Simulation summary

Task: estimate the r2SCAN result for the cubic NbRhSb(110) surface in F-43m (slab thickness = 4.3 Å).
Answer: ionization potential (IP) 4.46 eV

Task: estimate the TM result for a neutral Ag vacancy (VAg) in cubic Mg3AgIn in Pm-3m (30-site supercell).
Answer: density of states within about 0.4 eV of the Fermi energy 0.344 states/eV per atom

Task: estimate the PBEsol result for cubic TiFeIrGa in F-43m.
Answer: minimum optical phonon frequency ω_min at the Γ point (imaginary modes negative) 210.7 cm-1

Q: What does PBEsol give for tetragonal Y2CuZn4Ga3 in P-4m2?
A: The atomic volume is 17.2 A^3/atom.

Q: What does HSE06 give for the tetragonal Ta5Fe(101) surface in P4/mmm (slab thickness = 9.1 Å) (remark: doubtful)?
A: The work function φ is 3.61 eV.

Task: estimate the LDA result for Ti-site Mo (MoTi) in tetragonal Ti2Ru in I4/mmm (site fraction 1/18) (remark: doubtful: it includes the strain energy of another functional's geometry).
Answer: substitution energy 0.28 eV

Q: What does r2SCAN give for the (110) surface of Ru2CoNi2Al5 in P4/mmm (8.3 Å film)?
A: The surface energy γ is 2.11 J m-2.

Q: What does M05-2X give for InGaAl8As4Sb6 in Pm?
A: The median photon energy hν for optical transitions is 6.509 eV.

Q: What does r2SCAN give for orthorhombic CdHg4Zn3Te8 in Cmm2?
A: The a-axis length is 9.021 Å, the b lattice parameter is 9.023 Å and the c is 12.86 Å.

Q: What does PBEsol give for Ga-site Sn (SnGa) (4-fold site) in orthorhombic Sr2Rh4ZnGa3 in C222 (site fraction 1/9)?
A: The density of states within about 0.4 eV of the Fermi energy is 0.384 states/eV per atom.

Task: estimate the r2SCAN result for the orthorhombic Rh2B(001) surface in Pnnm (slab thickness = 9.4 Å).
Answer: surface energy γ 2.69 J m-2

Q: What does r²SCAN+D3(BJ) give for a neutral O vacancy (VO) (site 2 of 2) in rhombohedral Ba2RuAlO6 in R-3m (40-site supercell) (remark: not the ground state)?
A: The net μ_spin per cell is 10 μB and the maximum site-projected spin moment is 1.629 μB.